Calculations on the reaction Ir(MeCp)(chd)* + O* → Ir(cyclo[C(CH2)CHCHCHCH])(chd)* + OH* on Ir(211) precovered with 7.7 O per nm² (1.82 nm² cell, chd: 1,3-cyclohexadiene) with RPBE//rev-vdW-DF2 (remark: an adsorbate's ring lies on the surface, and has nearly left its metal; an adsorbed state may be short-lived; the barrier may be too low, as DFT didn't follow the whole path) yield an activation energy relative to the separately adsorbed reactants of 0.94 eV.

Calculations on substitutional Rh on the Zr site in monoclinic zirconium oxide [No. 14] (charge +2, spin 3/2, about C1 symmetry, nucleus: O with 3 Zr at 2.18 to 2.25 Å and 1 O at 2.49 Å, 2.87 Å from the atom with the most spin) with r²SCAN on HSE06 geometries (remark: a lower, rearranged state exists) yield a ¹⁷O quadrupole coupling constant of -10.9 MHz and a spin density integrated over the atom's Voronoi cell of 0.693 electrons.

Calculations on BAs (F-43m) at a substitutional Be doping level of 5.7×10²⁰ cm⁻³ (B-site dopant fraction x = 1.56%) (neutral dopants arranged periodically, fixed undoped r2SCAN cell, without spin-orbit interaction) with TASK on r²SCAN geometries (remark: not checked against measurements) yield a VBM shift upon doping, with host-core alignment of 0.084 eV, an unfolded weight at the valence band edge Ev of 97 %, a projection of the VBM state onto Be of 1.3 %, a CBM energy of the doped crystal relative to the pristine CBM, after alignment at the host cores of 0.041 eV, a fraction of spectral weight preserved at the conduction band edge of 99 % and a percentage contribution of beryllium to the conduction band minimum (CBM) of 0.3 %.

Calculations on substitutional Al on the Ga site adjacent to a F interstitial in gallium(III) nitride (charge 0, spin 1/2, about Cs symmetry, nucleus: N with 4 Ga at 1.93 to 1.97 Å, 2.69 Å from the atom with the most spin) with r²SCAN on HSE06 geometries (remark: this charge is never the stable one; in a test radical the isotropic part was over 25% off the all-electron value) yield an isotropic ¹⁴N hfcc of 17.9 MHz and a ¹⁴N anisotropic hyperfine constant b (A∥ = a + 2b) of 4.66 MHz.